Calculated properties

| crystal | space group | method | result | measured |
|---|---|---|---|---|
| Br3Hf2I | Pmn21 | r²SCAN+rVV10 | density ρ 7.41 g/cm3; energy relative to the most stable decomposition products 61 meV/atom; atomization energy per atom 4.40 eV atom⁻¹ | - |
| AgBaTe3Y | Cmcm | r²SCAN+rVV10 | density ρ 6.19 g/cm3; atomization energy per atom 4.37 eV atom⁻¹ | - |
| Cr4FeGaSi2 | I4/mcm | r²SCAN | density ρ 6.22 g/cm3; energy relative to the most stable decomposition products 31 meV/atom; atomization energy per atom 4.00 eV atom⁻¹; DOS at the Fermi level 0.57 per eV per atom | - |
| ClHg3O | I213 | r²SCAN+rVV10 | density ρ 9.64 g/cm3; energy relative to the most stable decomposition products 150 meV/atom; atomization energy per atom 1.62 eV atom⁻¹ | ClHg3O (poyarkovite, C2/c): density 9.5 g/cm³ (natural mineral specimen, specific gravity) |